Ti₆FeCo₃Zn₂ (space group I4mm) was studied in PET-OMat-S (machine-learned potential), where its elastic Debye temperature θ_D equals 379.5 K.
BaCaIrGa (space group R3m) was studied in GGA-PBEsol, where its elastic Debye temperature θ_D equals 126.7 K.
Within GGA-PBEsol, Cd3Zn2S3Te2 (space group Cm) is found to have an elastic Debye temperature θ_D of 221.1 K.
Sr2Pd2In3 (space group C2/m) was studied in GGA-PBEsol, where its elastic Debye temperature θ_D equals 218.9 K.
Zr₂TaGe₆ (space group C222) was studied in GGA-PBEsol, where its elastic Debye temperature θ_D equals 443.0 K.
Within MACE-MPA-0 (machine-learned potential), Mn₂Fe₇Co (space group P1) is found to have an elastic Debye temperature θ_D of 464.9 K.
CaEuFe₄Si₄ (space group Cmmm) was studied in HSE (remark: doubtful), where its elastic Debye temperature θ_D equals 440.8 K.
Within r²SCAN, In₂PSb (space group I4̄2d) is found to have an elastic Debye temperature θ_D of 245.9 K.
Within PET-MAD-S 1.6 (machine-learned potential), Ga₅Al₂N₅P₂ (space group Cm) is found to have an elastic Debye temperature θ_D of 588.3 K.
Li₄ZnN₂ (space group R3̄m) was studied in GGA-PBEsol, where its elastic Debye temperature θ_D equals 620.5 K.
KHgS (space group C2/m) was studied in GGA-PBEsol, where its elastic Debye temperature θ_D equals 153.9 K.
LaCu₃P₂ (space group C2/m) was studied in GGA-PBEsol, where its elastic Debye temperature θ_D equals 338.2 K.
Within GGA-PBEsol, YScSb₂ (space group P3̄m1) is found to have an elastic Debye temperature θ_D of 284.9 K.
Rh2Ag2Cu10TaAl (space group Fmm2) was studied in PET-OMAD-S (machine-learned potential), where its elastic Debye temperature θ_D equals 285.2 K.
Within GGA-PBEsol, Sr₈RhAu₂ (space group C2/m) is found to have an elastic Debye temperature θ_D of 118.9 K.
Within MACE-MPA-0 (machine-learned potential), Nb₆Mo₆Pb₂SiGe (space group R3) is found to have an elastic Debye temperature θ_D of 365.6 K.
Within SevenNet-0 (machine-learned potential), SrPb₃O₄ (space group Pm3̄m) is found to have an elastic Debye temperature θ_D of 253.8 K.
Ba₃Sr₃ZrO₈ (space group C2/m) was studied in SOGGA11, where its elastic Debye temperature θ_D equals 340.2 K.
BaSr2TiAl2O9 (space group P-3m1) was studied in MACE-MPA-0 (machine-learned potential), where its elastic Debye temperature θ_D equals 566.4 K.
Within GGA-PBEsol, Ag3LaGa2O6 (space group C2/m) is found to have an elastic Debye temperature θ_D of 325.4 K.
Within PET-OMat-S+D3(BJ) (machine-learned potential), In₃Al₂P₂As₃ (space group Imm2) is found to have an elastic Debye temperature θ_D of 303.3 K.
Within r²SCAN, Ir₂Rh₂Zn₂AlIn (space group P4̄2m) is found to have an elastic Debye temperature θ_D of 383.6 K.
Within GGA-PBEsol, Cd₂HgTe₃ (space group Cmc2₁) is found to have an elastic Debye temperature θ_D of 149.6 K.
ScAlO₃ (space group P2₁/m) was studied in GGA-PBEsol, where its elastic Debye temperature θ_D equals 677.9 K.
Within GGA-PBEsol, Hf2Ti3Ge4 (space group P21/c) is found to have an elastic Debye temperature θ_D of 423.9 K.
FeZn₂Al₄Ga₂ (space group Amm2) was studied in PET-OMat-S (machine-learned potential), where its elastic Debye temperature θ_D equals 271.5 K.
La₃YCu₄S₄Te₄ (space group P1) was studied in HSE, where its elastic Debye temperature θ_D equals 266.4 K.
Within r²SCAN, VPt₅Ni₆ (space group Immm) is found to have an elastic Debye temperature θ_D of 351.6 K.
Within GGA-PBEsol, TaRu₃Co₂Al₄ (space group Amm2) is found to have an elastic Debye temperature θ_D of 507.7 K.
Within MACE-MPA-0 (machine-learned potential), Hf₂FeNi₆ (space group C2/m) is found to have an elastic Debye temperature θ_D of 370.6 K.
Within GGA-PBEsol, Ti₂CrCo (space group P4/mmm) is found to have an elastic Debye temperature θ_D of 471.8 K.
Within GGA-PBEsol, MoCoNi₂ (space group I4/mmm) is found to have an elastic Debye temperature θ_D of 508.7 K.